Calculated properties

Si–O bond cleavage in Si(OH)₂F-OSi(OH)₃ (a cluster model of SiO₂) by HF in aqueous solution, 2 extra explicit H2O, [etchant] = 1 M, associative alternative to the lowest pathway found
functional: LC-ωPBE-D3(BJ)/SMD//B3LYP-D4
remark: this method missed its lab check
activation free energy at 25 °C (largest rise from the reactants or any earlier minimum): 46.3 kJ/mol

the aqueous cleavage of the Si-N bond of Si(OH)3-NHSiH3 (a cluster model of silicon nitride) by HF, 2 further explicit waters, etchant at 1 mol/L, associative path
functional: ωB97M-V/C-PCM//B3LYP-D4
remark: this method missed its lab check; ωB97M-V's Si-N barriers are far below those from measured etch rates
activation free energy at 25 °C (largest rise from the reactants or any earlier minimum): 59.2 kJ/mol
base-10 logarithm of the per-bond Eyring rate in s⁻¹ at 25 °C and an etchant concentration of 1 mol L⁻¹: 2.4

the aqueous cleavage of the Cd-Te bond of Cd(OH)(H2O)2-TeH (a cluster model of CdTe) by HBr, 3 further explicit waters, etchant at 1 mol/L, its parts already together, a path on which the metal first binds the new group
functional: ωB97M-V/SMD//B3LYP-D4
remark: this method missed its lab check; the metal has fewer neighbors than in many solids, so may react far more easily than its film; the metal may hold too few waters; ωB97M-V's barriers on metals are below measured ones
activation free energy at 25 °C (largest rise from the reactants or any earlier minimum): 48.8 kJ/mol
log₁₀(k_TST/s⁻¹) per bond (25 °C, [preassociated etchant] = 1 M): 4.2

aqueous-phase reaction of F⁻ with SiH(SiH₃)₂-SiH₃ (Si cluster model) that breaks the Si-Si bond, 4 extra explicit H2O, [etchant] = 1 M, associative alternative to the lowest pathway found
functional: PBE0-D3(BJ)/SMD//B3LYP-D4
remark: this method missed its lab check
activation free energy at 25 °C (largest rise from the reactants or any earlier minimum): 125.5 kJ/mol

the aqueous cleavage of the Si-N bond of Si(NH2)(OH)2-NH2 (a cluster model of silicon nitride) by F⁻ with NH4⁺, 3 further explicit waters, etchant at 1 mol/L, its parts already together, associative path
functional: LC-ωPBE-D3(BJ)/SMD//B3LYP-D4
remark: this method missed its lab check; ωB97M-V's Si-N barriers are far below those from measured etch rates
activation free energy at 25 °C (largest rise from the reactants or any earlier minimum): 44.6 kJ/mol
log₁₀(k_TST/s⁻¹) per bond (25 °C, [preassociated etchant] = 1 M): 5.0

aqueous cleavage of the Si-O bond of SiF3-OAl(OH)3⁻ (a cluster model of a silicate of Al) by water (helped by H3PO4), 3 extra explicit H2O, [etchant] = 1 M, associative alternative to the lowest pathway found
functional: PBE0-D3(BJ)/SMD//B3LYP-D4
remark: this method missed its lab check; the metal has fewer neighbors than in many solids, so may react far more easily than its film; the metal may hold too few waters; forms with a further bridge, which can be much lower, were left out
activation free energy at 25 °C (largest rise from the reactants or any earlier minimum): 57.0 kJ/mol

Si–N bond cleavage in Si(NH₂)₂(OH)-NH₂ (a silicon nitride cluster model) by OH⁻ with N(CH₃)₄⁺ in aqueous solution, with 3 additional explicit waters, etchant as a preformed complex at 1 M, direct adduct-free alternative to the lowest pathway located
functional: ωB97M-V/C-PCM//B3LYP-D4
remark: this method missed its lab check; ωB97M-V's Si-N barriers are far below those from measured etch rates
activation free energy at 25 °C (largest rise from the reactants or any earlier minimum): 90.4 kJ/mol

cleavage of the Si–O bond in Si(CH₃)₃-OSiH₃, a molecular model of low-k organosilicate glass, by aqueous H₃PO₄ + H₃O⁺, 3 extra explicit H2O, [preassociated etchant] = 1 M, direct route, no adduct
functional: LC-ωPBE-D3(BJ)/SMD//B3LYP-D4
remark: this method missed its lab check
activation free energy at 25 °C (largest rise from the reactants or any earlier minimum): 94.3 kJ/mol
log₁₀(k_TST/s⁻¹) per bond (25 °C, [preassociated etchant] = 1 M): -3.7